Computed values

[r2SCAN] CrIr7 (Fm-3m): density of states within about 0.4 eV of the Fermi energy = 0.780 states/eV per atom, spin polarisation near the Fermi level = 16.27 %, largest local spin magnetic moment μ_spin = 2.727 μB
[rev-vdW-DF2] D022 tantalum trialuminide (I4/mmm): density of states within about 0.4 eV of the Fermi energy = 0.183 states/eV per atom